DFT results

anatase TiO2, Fe_Ti center, charge -2, spin 2, about D2d symmetry, nucleus: Ti with 6 O at 1.87 to 2.02 Å, 3.02 Å from the atom with the most spin, mean of 4 alike | PBEsol on HSE06 geometries (remark: hardly checked against measurements for such a metal) | isotropic HFCC of titanium-47 -0.65 MHz | ⁴⁷Ti anisotropic hyperfine coupling b (A∥ = a + 2b) -0.26 MHz